Simulation summary

compound & system & functional & remark & core-level Hf 4f7/2 binding energy (from the vacuum level of the adsorbate-free surface, calibrated to one measured line) [eV] \\
\hline
bare monoclinic HfO2(-111) & surface Hf atom (bonded to 6 O, and to N of the adsorbate; 1.4 Å below the adsorbate-free surface's top heavy atom) beside intact adsorbed trisilylamine, coverage 0.76 per nm² & PBEsol ΔSCF on r²SCAN+rVV10 geometries & its lab check passed, but had no case like this; its calibration, in a metal, may not carry over; at best metastable, as a reacted form is lower; less sure for a transition metal in a compound & 21.24 \\